r2SCAN+rVV10 predicts that a (011)-oriented surface of Ti(TeO$_3$)$_2$ (P2$_1$/c) has a γ$_{surf}$ of 0.62 J m-2.

r2SCAN+U gives ZnCrTeO6 (P42nm) (temperature: 300) (remark: without scattering by spins) a r2SCAN+U Boltzmann-transport lattice thermal conductivity κ$_l$ along the highest-κ direction at 300 K of 8.69 W/(m·K), an average κ$_L$ at 300 K without isotope scattering (r2SCAN+U, phonon BTE) of 8.39 W/(m·K), a κ$_L$ along a at 300 K (BTE, r2SCAN+U) of 8.69 W/(m·K), a r2SCAN+U phonon thermal conductivity in the b direction at 300 K from the Boltzmann transport equation of 8.69 W/(m·K) and a κ$_{ph}$ ∥ c (300 K, BTE, r2SCAN with Hubbard U) of 7.35 W/(m·K).

r2SCAN+U gives WMoO$_6$ (R-3) a magnetic moment per atom of 0.00 μ_B/atom.

r2SCAN gives Ba$_7$Ru$_2$O$_{12}$ (P2$_1$2$_1$2) a site magnetic moment (max.) of 1.60 Bohr magnetons, a magnetization of 0.00 T and an energy advantage of parallel spin alignment over the best alternative arrangement of -5 meV per magnetic atom.

HSE06 gives barium hexafluoronickelate(IV) (R-3m) a calculated minimum direct energy gap of 4.02 eV and a calculated E$_g$^SOC of 4.01 eV.

r2SCAN+rVV10 predicts that a (0001)-oriented surface of KNaCu$_6$S$_4$ (R-3m) has a γ$_{surf}$ of 0.37 J m-2.

HSE06 predicts that Ba3PdO4 (Pnma) has a calculated band gap of 3.52 eV.

r2SCAN gives Zn$_6$Ge$_5$SiAs$_{12}$ (I-4) a modulus of rigidity (G) of 45 GPa and a Young's modulus (Y) of 110 GPa.

r2SCAN+rVV10 gives Cd$_2$In$_4$Sn$_2$AsP$_7$ (Cm) a bulk elastic modulus of 68 GPa.

r2SCAN+rVV10 gives CuAu-ordered InGaP2 (P-4m2) a calculated density of 4.51 g/cc, a ΔE vs. competing phases of 28 meV atom⁻¹ and a cohesive energy (E$_{coh}$) of 3.60 eV per atom.

r2SCAN predicts that NiRhO$_3$ (R-3) has a V/N of 10.1 Å3/atom.

r2SCAN+rVV10 gives the (0001) surface of Mg13ZnSe14 (P3m1) (remark: may be polar) a γ$_{surf}$ of 0.58 J m-2.

r2SCAN gives magnesium orthostannate (Cmmm) an E$_{form}$ of -2.39 eV per atom.

r2SCAN gives HfTa10Nb3C7 (P3) a V/N of 14.0 Å3/atom.

r2SCAN predicts that β′-MoO3 (P21/c) has a calculated density of 4.44 g/cc and a ΔE vs. competing phases of -32 meV atom⁻¹. In experiments on MoO3 (Pnma), the density is 4.69 g/cm³ (298 K).

r2SCAN predicts that Si$_2$O$_3$Cl$_2$ (I2$_1$3) has an E$_{form}$ of -2.44 eV per atom.